formula	system	theory	remark	¹⁷O C_Q [MHz]	ηQ
amorphous InGaZnO4 of low density (5.24 g/cm³)	O atom (bonded to 2 In and 1 Zn; 3.60 Å from the defect) at an O vacancy (charge 0; the missing O was bonded to 2 In and 2 Zn; nearest metals In at 1.7 Å, Zn at 1.9 Å, In at 2.1 Å, Zn at 2.1 Å and Ga at 3.4 Å)	r2SCAN	such values missed their lab check; a learned potential made the glass	4.82	0.47